First-principles data

Q: What does HSE06 ΔSCF on r²SCAN+rVV10 geometries give for a surface Mg atom (bonded to 5 O, and to N of the adsorbate; 0.2 Å above the adsorbate-free surface's top heavy atom; one of 3 alike) beside intact adsorbed Sn(NMe2)4 on clean MgO(100) (0.71 nm⁻² coverage) (remark: its lab check passed, but had no case like this; its calibration, in a metal, may not carry over)?
A: The core-level Mg 2p3/2 binding energy (from the vacuum level of the adsorbate-free surface, calibrated to one measured line) is 53.56 eV.